Simulation summary

1. bare (10-10)-oriented GaN surface, ordered monolayer of the sulfonic acid C10H5F17O3S (R-SO3H → RSO3* + H*, R = 1H,1H,2H,2H-perfluorodecyl, H* on a surface anion), molecular coverage 3.04 nm⁻², 1 per periodic cell: BEEF-vdW on rev-vdW-DF2 geometries (remark: this kind of calculation missed its lab check; such changes were mostly too negative) ΔΦ (vacuum level shift, no band bending) 0.47 eV
2. pristine Au(111), ordered monolayer of the phosphonic acid C18H39O3P (R-PO(OH)2 → RPO3* + H2, R = octadecyl), molecular coverage 3.92 nm⁻², 2 per periodic cell: rev-vdW-DF2 (remark: this kind of calculation missed its lab check; such changes were mostly too negative; without the herringbone reconstruction) WF shift vs. uncoated substrate 0.01 eV
3. Si(111), with one H on each top Si atom, ordered monolayer of the alkene C9H10 (Si-H* + R-CH=CH2 → Si-CH2CH2R*, R = benzyl), 3.13 molecules per nm², 2 per cell: BEEF-vdW on rev-vdW-DF2 geometries (remark: this kind of calculation missed its lab check; such changes were mostly too negative) ΔΦ (vacuum level shift, no band bending) -0.45 eV
4. bare Pt(111), ordered monolayer of the carboxylic acid C12H24O2 (R-COOH → RCOO* + ½ H2, R = undecyl), 5 molecules per nm², 1 per cell: rev-vdW-DF2 (remark: this kind of calculation missed its lab check; such changes were mostly too negative) WF shift vs. uncoated substrate -2.15 eV
5. bare RuAl(110), ordered monolayer of the thiol C11H24S (R-SH → RS* + ½ H2, R = undecyl), 3.19 molecules per nm², 2 per cell: rev-vdW-DF2 (remark: this kind of calculation missed its lab check; r2SCAN+rVV10's magnetism here may be an artefact; such changes were mostly too negative) WF shift vs. uncoated substrate -1.04 eV
6. bare Ta(110), ordered monolayer of the alkyne C8H6 (R-C≡CH → RCC* + ½ H2, R = phenyl), 5.21 molecules per nm², 2 per cell: optB88-vdW on rev-vdW-DF2 geometries (remark: this kind of calculation missed its lab check; such changes were mostly too negative; noisy by about 0.05 eV) WF shift vs. uncoated substrate -0.80 eV
7. bare rutile TiO2(110), ordered monolayer of the thiol C12H10S (R-SH → RS* + H*, R = biphenyl-4-yl, H* on a surface anion), 5.23 molecules per nm², 2 per cell: BEEF-vdW on rev-vdW-DF2 geometries (remark: this kind of calculation missed its lab check; sensitive to the slab's thickness; such changes were mostly too negative; not every molecule is bonded to the surface; protons moved, so the layer isn't quite the equation's product; may be far off, as the layer closes the slab's gap) ΔΦ (vacuum level shift, no band bending) -0.79 eV
8. HfO2(001) (monoclinic, clean surface), ordered monolayer of the thiol C11H25NS (R-SH → RS* + H*, R = 11-aminoundecyl, H* on a surface anion), molecular coverage 3.79 nm⁻², 1 per periodic cell: rev-vdW-DF2 (remark: this kind of calculation missed its lab check; such changes were mostly too negative; the surface may rebuild to a lower form) ΔΦ (vacuum level shift, no band bending) -1.16 eV
9. bare (10-10)-oriented AlN surface, ordered monolayer of the sulfonic acid C6H6O3S (R-SO3H → RSO3* + H*, R = phenyl, H* on a surface anion), molecular coverage 4.32 nm⁻², 2 per periodic cell: optB88-vdW on rev-vdW-DF2 geometries (remark: this kind of calculation missed its lab check; such changes were mostly too negative) ΔΦ (vacuum level shift, no band bending) -1.44 eV
10. bare Ir(111), ordered monolayer of the carboxylic acid C9H18O2 (R-COOH → RCOO* + ½ H2, R = octyl), 5.24 molecules per nm², 1 per cell: optB88-vdW on rev-vdW-DF2 geometries (remark: this kind of calculation missed its lab check; such changes were mostly too negative; noisy by about 0.05 eV) WF shift vs. uncoated substrate -2.22 eV
11. pristine Al(111), ordered monolayer of the alcohol C12H26O (R-OH → RO* + ½ H2, R = dodecyl), molecular coverage 4.15 nm⁻², 2 per periodic cell: BEEF-vdW on rev-vdW-DF2 geometries (remark: this kind of calculation missed its lab check; such changes were mostly too negative; a thicker slab binds a little more weakly) WF shift vs. uncoated substrate -0.76 eV
12. bare (110)-oriented RuO2 surface, ordered monolayer of the thiol C4H10S (R-SH → RS* + H*, R = butyl, H* on a surface anion), molecular coverage 3.4 nm⁻², 2 per periodic cell: optB88-vdW on rev-vdW-DF2 geometries (remark: this kind of calculation missed its lab check; r2SCAN+rVV10's magnetism here may be an artefact; such changes were mostly too negative; noisy by about 0.05 eV; without spin, though the layer may be magnetic) WF shift vs. uncoated substrate -0.82 eV
13. pristine Cu(110), ordered monolayer of the amine C18H39N (R-NH2 → RNH2*, R = octadecyl), molecular coverage 4.46 nm⁻², 2 per periodic cell: optB88-vdW on rev-vdW-DF2 geometries (remark: this kind of calculation missed its lab check; such changes were mostly too negative; noisy by about 0.05 eV; a thicker slab binds a little more weakly) WF shift vs. uncoated substrate -2.53 eV
14. bare Rh(111), ordered monolayer of the thiol C10H5F17S (R-SH → RS* + ½ H2, R = 1H,1H,2H,2H-perfluorodecyl), 3.22 molecules per nm², 2 per cell: optB88-vdW on rev-vdW-DF2 geometries (remark: this kind of calculation missed its lab check; such changes were mostly too negative; noisy by about 0.05 eV) WF shift vs. uncoated substrate -0.08 eV
15. bare (110)-oriented NiAl surface, ordered monolayer of the carboxylic acid C7H6O2 (R-COOH → RCOO* + ½ H2, R = phenyl), molecular coverage 4.33 nm⁻², 2 per periodic cell: BEEF-vdW on rev-vdW-DF2 geometries (remark: this kind of calculation missed its lab check; such changes were mostly too negative) WF shift vs. uncoated substrate -1.90 eV
16. clean β-Ga2O3(010), ordered monolayer of the phosphonic acid C18H39O3P (R-PO(OH)2 → RPO3H* + H*, R = octadecyl, H* on a surface anion), molecular coverage 1.46 nm⁻², 1 per periodic cell: rev-vdW-DF2 (remark: this kind of calculation missed its lab check; such changes were mostly too negative; protons moved, so the layer isn't quite the equation's product) ΔΦ (vacuum level shift, no band bending) -0.38 eV
17. pristine W(110), ordered monolayer of the phosphonic acid C18H39O3P (R-PO(OH)2 → RPO3H* + ½ H2, R = octadecyl), molecular coverage 3.54 nm⁻², 1 per periodic cell: rev-vdW-DF2 (remark: this kind of calculation missed its lab check; such changes were mostly too negative) WF shift vs. uncoated substrate -2.14 eV
18. bare monoclinic ZrO2(001), ordered monolayer of the phosphonic acid C10H6F17O3P (R-PO(OH)2 → RPO3H* + H*, R = 1H,1H,2H,2H-perfluorodecyl, H* on a surface anion), 3.73 molecules per nm², 1 per cell: optB88-vdW on rev-vdW-DF2 geometries (remark: this kind of calculation missed its lab check; such changes were mostly too negative; the surface may rebuild to a lower form) ΔΦ (vacuum level shift, no band bending) 0.43 eV
19. pristine Ru(0001), ordered monolayer of the carboxylic acid C8H8O2 (R-COOH → RCOO* + ½ H2, R = benzyl), molecular coverage 3.97 nm⁻², 2 per periodic cell: optB88-vdW on rev-vdW-DF2 geometries (remark: this kind of calculation missed its lab check; such changes were mostly too negative; noisy by about 0.05 eV) WF shift vs. uncoated substrate -1.29 eV
20. pristine Ni(111), ordered monolayer of the alkyne C10H18 (R-C≡CH → RCC* + ½ H2, R = octyl), molecular coverage 3.85 nm⁻², 1 per periodic cell: BEEF-vdW on rev-vdW-DF2 geometries (remark: this kind of calculation missed its lab check; such changes were mostly too negative) WF shift vs. uncoated substrate -1.26 eV
21. H-terminated Ge(100)-(2×1) (one H per dimer atom), ordered monolayer of the alkene C9H10 (Ge-H* + R-CH=CH2 → Ge-CH2CH2R*, R = benzyl), molecular coverage 3.13 nm⁻², 2 per periodic cell: BEEF-vdW on rev-vdW-DF2 geometries (remark: this kind of calculation missed its lab check; such changes were mostly too negative) ΔΦ (vacuum level shift, no band bending) -0.67 eV
22. bare rutile GeO2(110), ordered monolayer of the thiol C6H6S (R-SH → RS* + H*, R = phenyl, H* on a surface anion), 3.74 molecules per nm², 2 per cell: BEEF-vdW on rev-vdW-DF2 geometries (remark: this kind of calculation missed its lab check; sensitive to the slab's thickness; such changes were mostly too negative) ΔΦ (vacuum level shift, no band bending) -1.83 eV
23. bare WC(0001), ending in W, ordered monolayer of the amine C12H27N (R-NH2 → RNH2*, R = dodecyl), 5.47 molecules per nm², 2 per cell: optB88-vdW on rev-vdW-DF2 geometries (remark: this kind of calculation missed its lab check; such changes were mostly too negative; noisy by about 0.05 eV) WF shift vs. uncoated substrate -3.05 eV
24. bare monoclinic WO3(001), ordered monolayer of the carboxylic acid C8H8O2 (R-COOH → RCOO* + H*, R = benzyl, H* on a surface anion), 1.84 molecules per nm², 1 per cell: r²SCAN+rVV10 on rev-vdW-DF2 geometries (remark: this kind of calculation missed its lab check; such changes were mostly too negative; protons moved, so the layer isn't quite the equation's product) ΔΦ (vacuum level shift, no band bending) -1.29 eV
25. adsorbate-free θ-phase TaN(0001) with Ta as the top layer, ordered monolayer of the amine C12H27N (R-NH2 → RNH2*, R = dodecyl), molecular coverage 4.48 nm⁻², 1 per periodic cell: rev-vdW-DF2 (remark: this kind of calculation missed its lab check; such changes were mostly too negative) WF shift vs. uncoated substrate -2.84 eV
26. bare wurtzite ZnO(10-10), ordered monolayer of the carboxylic acid C3H6O2 (R-COOH → RCOO* + H*, R = ethyl, H* on a surface anion), 2.98 molecules per nm², 1 per cell: rev-vdW-DF2 (remark: this kind of calculation missed its lab check; such changes were mostly too negative) ΔΦ (vacuum level shift, no band bending) -1.15 eV
27. H-terminated diamond(111), with one H on each top C atom, ordered monolayer of the alkyne C14H26 (C-H* + R-C≡CH → C-CH=CHR*, R = dodecyl), molecular coverage 4.56 nm⁻², 1 per periodic cell: rev-vdW-DF2 (remark: this kind of calculation missed its lab check; such changes were mostly too negative) ΔΦ (vacuum level shift, no band bending) -0.44 eV
28. bare (100)-oriented TiC surface, ordered monolayer of the thiol C12H26S (R-SH → RS* + ½ H2, R = dodecyl), molecular coverage 5.36 nm⁻², 1 per periodic cell: rev-vdW-DF2 (remark: this kind of calculation missed its lab check; such changes were mostly too negative) WF shift vs. uncoated substrate -2.12 eV
29. pristine Mo(110), ordered monolayer of the carboxylic acid C11H5F17O2 (R-COOH → RCOO* + ½ H2, R = 1H,1H,2H,2H-perfluorodecyl), molecular coverage 3.58 nm⁻², 1 per periodic cell: r²SCAN+rVV10 on rev-vdW-DF2 geometries (remark: this kind of calculation missed its lab check; such changes were mostly too negative; a carboxylate has bent over, and binds through its carbon too) WF shift vs. uncoated substrate 0.77 eV
30. bare Re(0001), ordered monolayer of the amine C4H11N (R-NH2 → RNH2*, R = butyl), 3.81 molecules per nm², 1 per cell: optB88-vdW on rev-vdW-DF2 geometries (remark: this kind of calculation missed its lab check; such changes were mostly too negative; noisy by about 0.05 eV) WF shift vs. uncoated substrate -2.67 eV
31. tetragonal W2N of β-Mo2N type, bare (001) surface, ordered monolayer of the amine C18H39N (R-NH2 → RNH2*, R = octadecyl), molecular coverage 3.64 nm⁻², 2 per periodic cell: rev-vdW-DF2 (remark: this kind of calculation missed its lab check; such changes were mostly too negative) WF shift vs. uncoated substrate -2.17 eV
32. bare CoSi2(111), ending in a Si-Co-Si trilayer, ordered monolayer of the carboxylic acid C19H38O2 (R-COOH → RCOO* + ½ H2, R = octadecyl), molecular coverage 3.28 nm⁻², 2 per periodic cell: r²SCAN+rVV10 on rev-vdW-DF2 geometries (remark: this kind of calculation missed its lab check; such changes were mostly too negative) WF shift vs. uncoated substrate -2.45 eV